Computed values

DFT-r2SCAN gives LaB₆ (space group Pm3̄m) a formation energy per atom of -0.63 eV atom⁻¹. In experiments on it, the formation enthalpy is -400 kJ/mol (cubic hexaboride). optB88-vdW gives the (0001) surface of LuF3 (space group P-3c1) (10.3 Å film) an E_vac − E_CBM of 2.14 eV. PET-OMat-S (machine-learned potential) predicts that Cd₆Te₄SSe (space group Cm) has a formation energy per atom of -0.50 eV atom⁻¹. DFT-PBE predicts that the (11-20) surface of ZrRuN2 (space group R-3m) (5.0 Å film) has a mean nearest-neighbor separation of 2.134 Å, a film thickness (nucleus to nucleus) of 3.204 Å and a minimum interatomic distance of 2.102 Å. DFT-HSE06 gives YScN₂(110) surface (space group P4/mmm) (9.5 Å thick) a calculated Eg^dir of 1.138 eV. DFT-r2SCAN predicts that a slab model of the (112̄0) surface of LiPd (~10 Å thick) has a calculated band gap of 0.00 eV. DFT-PBEsol gives MnP-type WP(100) surface (space group Pnma) (5.8 Å thick) an electronic DOS in a window of about ±0.2 eV centered on the Fermi energy of 0.568 states/eV per atom.